DFT results

With HSE06, we obtain for F on O's site in amorphous InGaZnO4 of low density (4.75 g/cm³) (at an O site originally bonded to Ga at 1.83 Å, In at 2.10 Å, In at 2.21 Å) (remark: a learned potential made the glass; not checked against measurements; one site in one model) an energy of the oxygen vacancy filling reaction with half a molecule of F2 (defect charge 0 unfilled and +1 filled, Fermi level at the conduction band minimum, negative if favoured) of -3.60 eV and an energy of the oxygen vacancy filling reaction with half a molecule of F2 (defect charge +2 unfilled and +1 filled, Fermi level at the conduction band minimum, negative if favoured) of -5.14 eV.

With r2SCAN, we obtain for O-site N in amorphous In-Ga mixed oxide ([In]:[Ga] = 2:1) (at an O position whose bonds to In were 2.12, 2.15, 2.24 and 2.26 Å long before the defect was created) (remark: a learned potential made the glass; not checked against measurements, and a related check on crystals missed; one site in one model) an energy of the oxygen vacancy filling reaction with half a molecule of N2 (defect charge 0 unfilled and -1 filled, Fermi level at the conduction band minimum, negative if favoured) of 0.39 eV and an energy of the oxygen vacancy filling reaction with half a molecule of N2 (defect charge +2 unfilled and -1 filled, Fermi level at the conduction band minimum, negative if favoured) of 0.78 eV.

With HSE06 (relaxed in HSE06), we obtain for F on O's site in amorphous In-Ga oxide (In:Ga = 1:1) (at an O site originally bonded to Ga at 1.82 Å, In at 2.03 Å, Ga at 2.11 Å) (remark: a learned potential made the glass; not checked against measurements; one site in one model) an energy of the oxygen vacancy filling reaction with half a molecule of F2 (defect charge 0 unfilled and +1 filled, Fermi level at the conduction band minimum, negative if favoured) of -3.62 eV.

With HSE06, we obtain for N occupying the oxygen site in amorphous 1:1:2 In-Ga-Zn oxide (mean over 3 sites with 1 In + 1 Ga + 2 Zn around the replaced O) (remark: a learned potential made the glass; not checked against measurements, and a related check on crystals missed) an energy of the oxygen vacancy filling reaction with half a molecule of N2 (defect charge 0 unfilled and -1 filled, Fermi level at the conduction band minimum, negative if favoured) of 0.03 eV and an energy of the oxygen vacancy filling reaction with half a molecule of N2 (defect charge +2 unfilled and -1 filled, Fermi level at the conduction band minimum, negative if favoured) of -0.42 eV.